First-principles data

amorphous In-Ga oxide (In:Ga = 1:2), H atom (neighbours Ga at 1.75 Å (which has 4 O), In at 1.98 Å (5 O); nearest O at 2.52 and 2.54 Å) at an O vacancy holding two H (charge +2; as one H on metal and a hydroxyl; the missing O was bonded to 1 In and 2 Ga; nearest metals Ga at 1.9 Å, In at 2.2 Å, Ga at 2.5 Å, Ga at 2.8 Å and Ga at 3.6 Å); r2SCAN (remark: such values missed their lab check, which had only other elements; a learned potential made the glass); ²H quadrupole coupling constant C_Q: 0.051 MHz; electric-field-gradient (EFG) asymmetry η: 0.27